Within PET-MAD-S 1.6 (machine-learned potential), hexagonal Sc$_{2}$Nb$_{2}$Al$_{3}$ [#191] is found to have a formation energy from the elements of -0.41 eV/atom.

hexagonal WCoGe [#189] was studied in PBEsol, where its formation energy from the elements equals -0.01 eV/atom.

Within AM05, rhombohedral HgZnSSe [#160] (remark: doubtful: it includes the strain energy of another functional's geometry) is found to have a formation energy from the elements of -0.39 eV/atom.

Within MACE-MPA-0 (machine-learned potential), hexagonal LiCdSn [#194] is found to have a formation energy from the elements of -0.19 eV/atom.